First-principles data

## amorphous Ga-Zn mixed oxide with a molar Ga-to-Zn ratio of 1:1, Zn atom (bonded to 4 O and 1 H; to 4 O without the defect; 1.79 Å from the defect) at interstitial H (charge -1; as H on metal; nearest metals Zn at 1.6 Å, Zn at 1.8 Å, Ga at 2.8 Å, Zn at 2.9 Å and Zn at 2.9 Å)
LAK on r²SCAN geometries results
remark: such values missed their lab check; a learned potential made the glass; usually not the lowest form at this charge
C_Q(⁶⁷Zn): 25.7 MHz

## rhombohedral Bi2Se3 (R-3m), In on Bi's site
r²SCAN+rVV10 results
minimum In–Se interatomic distance in charge state 0: 2.73 Å
displacement of In from the lattice site in charge state 0: 0.08 Å

## protonolysis reaction HfH3F(g) + H2(g) → HfH4(g) + HF(g)
r²SCAN-D4//ωB97X-D3(BJ) results
remark: the same calculation in ωB97M-V missed its lab check on transition metals' reaction enthalpies
reaction enthalpy ΔHr (298 K): 254.8 kJ/mol

## Ru(0001) with no preadsorbed species, band of the symmetric C-H stretch of CH3 bonded to three Ru (one mode per cell) at the reacting site after the step AlMe2(OiPr) → AlMe(OiPr)* + Me*, 1.0 nm² supercell
r²SCAN+rVV10 results
remark: not checked against measurements; the product may have lower forms
infrared intensity I⊥ (per cell, field perpendicular to the surface plane): 0.0 km/mol

## monoclinic hafnium oxide, F–Nb complex (FO–NbHf), charge +1, spin 1/2, on the O site with 3 Hf at a mean 2.08 Å, about C1 symmetry, nucleus: Hf with 7 O at 2.03 to 2.28 Å, 3.35 Å from the atom with the most spin
DD-PBE0 on HSE06 geometries results
remark: hardly checked against measurements for such a metal; the isotropic part lacks core polarization
isotropic hyperfine coupling constant of ¹⁷⁷Hf: 10.7 MHz
axial part (A∥ − A_iso)/2 of the ¹⁷⁷Hf hyperfine tensor: 0.52 MHz

## corundum (alumina), Cl incorporated on the O sublattice (ClO), spin state with total moment 1 μB for defect charge 0 and 0 μB for defect charge -1
HSE06 results
remark: one charge is never the lowest (negative U); such energies were too low in their lab check
vertical optical transition energy for electron ionization at q = -1: 2.73 eV
photon energy of vertical emission on hole capture at charge -1, if radiative: 5.38 eV

## amorphous indium gallium zinc oxide with an atomic ratio of In:Ga:Zn = 1:4:1, Ga atom (bonded to 4 O at 1.83 to 1.91 Å), defect-free, melt-quenched sample 5
r²SCAN with semicore states results
remark: such values missed their lab check; a learned potential made the glass; the sign means little, as η is near 1
⁷¹Ga quadrupolar coupling constant C_Q: 16.9 MHz

## TiRu (Pm-3m), N interstitial defect (N_i), p(N2) = 1 bar, compound formation neglected
r2SCAN results
remark: not checked against measurements
base-10 logarithm of the solid solubility of nitrogen at 400 °C in atoms per matrix atom: -2.7
base-10 logarithm of the solid solubility of nitrogen at 800 °C in atoms per matrix atom: -3.2

## surface reaction SiBr2I(ads) → SiBr2(ads) + I(ads) on ScSi(010) with mixed Sc/Si termination (c < a < b)
harmonic transition-state theory on rev-vdW-DF2 results
remark: this method missed its lab check on barriers; the saddle is mainly another motion than the bond's breaking; further bonds break past the saddle
log₁₀ of the forward rate constant kf (s⁻¹) at 200 °C: 11.5
log₁₀ of the forward rate constant kf (s⁻¹) at 300 °C: 11.7
log₁₀ of the forward rate constant kf (s⁻¹) at 400 °C: 11.9
log10 of the reverse rate constant in s⁻¹ at 300 °C, per site at unit coverages: -0.1

## bare (111)-oriented rhodium surface, ordered monolayer of the carboxylic acid C13H23F3O2 (R-COOH → RCOO* + ½ H2, R = 12,12,12-trifluorododecyl), areal density 4.02 nm⁻², 1-molecule supercell
rev-vdW-DF2 results
remark: this kind of calculation missed its lab check
monolayer thickness (top atom of the uncoated surface to top atom of the molecules, excluding H): 15.1 Å

## amorphous indium gallium zinc oxide with an atomic ratio of In:Ga:Zn = 2:1:2, Ga atom (neighbours O at 1.91, 1.93, 1.94 and 2.08 Å; H at 1.68 Å; nearest metal In at 2.96 Å; 1.58 Å from the defect) at an O vacancy holding one H (charge 0; as H on metal; the missing O was bonded to 2 In and 1 Ga; nearest metals Ga at 1.6 Å, In at 1.7 Å, Ga at 3.3 Å, In at 3.4 Å and Zn at 3.5 Å)
LAK on r²SCAN geometries results
remark: not checked against measurements; a learned potential made the glass; it may ionize in a larger cell; the isotropic part lacks core polarization; this form is never the stable one in HSE06
isotropic ⁶⁹Ga hyperfine interaction A_iso: -132 MHz
smallest-magnitude principal value of the ⁶⁹Ga hyperfine tensor: -117 MHz
principal ⁶⁹Ga HFCC (middle in magnitude): -140 MHz
principal value of A(⁶⁹Ga) with the largest magnitude: -140 MHz

## O vacancy near the interface of La-doped HfO2/SiO2 on Si(001), 1.0 Å into the amorphous HfO2 from interface 2, the first interface of SiO2 with HfO2, total charge +1, reaction: H in the O vacancy → the vacancy + H on a nearby anion
HISS results
remark: one path at one site in one model; an end point may not be fully relaxed; may include a change elsewhere in the stack; not checked against measurements
reverse reaction barrier: 0.73 eV

## Al3Ru2 (I4/mmm), vacancy-mediated Cu diffusion, substitutional on the Al site, paired with V_Al
PBEsol on r²SCAN geometries results
remark: the same calculation in r2SCAN missed its lab check; an upper bound
diffusion activation energy at constant vacancy concentration: 0.82 eV

## gaseous SnMe3(dmae), name: (2-dimethylaminoethoxo)trimethyltin
binary-encounter-Bethe (BEB) theory on G0W0 levels//ωB97X-D3(BJ) results
remark: not checked against measurements
electron impact energy at maximum σ_ion: 72 eV

## bare (111)-oriented silver surface, ordered monolayer of the carboxylic acid C3H6O2 (R-COOH → RCOO* + ½ H2, R = ethyl), areal density 4.63 nm⁻², 1-molecule supercell
rev-vdW-DF2 results
remark: not checked against measurements
average reaction energy per adsorbate (uncoated surface and gas as reference, negative = favourable): -0.38 eV
energy change per unit area on reaction of the gas with the uncoated surface (negative if energy is released): -1.8 eV/nm²
surface work function prior to functionalisation: 4.77 eV

## amorphous AlOF, ligand transfer F* + GeCl4 → Cl* + GeFCl3, which hands Cl to a top Al atom (originally bonded to 4 F and 2 O), surface unit cell of 1.39 nm²
transition-state theory on r²SCAN+rVV10 results
remark: this method missed its lab check on barriers; one site of one small amorphous model; the starting site has a lower form
common logarithm of the reaction frequency per free site in s⁻¹ at 150 °C, gas supplied at 1 Torr: -4.5
common logarithm of the reaction frequency per free site in s⁻¹ at 250 °C, gas supplied at 1 Torr: -3.5
common logarithm of the reaction frequency per free site in s⁻¹ at 350 °C, gas supplied at 1 Torr: -2.8
log10 k (k in s⁻¹) at 150 °C, starting from the adsorbed state: 0.9
log10 k (k in s⁻¹) at 250 °C, starting from the adsorbed state: 3.0
log10 k (k in s⁻¹) at 350 °C, starting from the adsorbed state: 4.3